Calculated properties

With DFT (PBE), we obtain for a 2D sheet of tin selenide an ionization potential of 4.25 eV.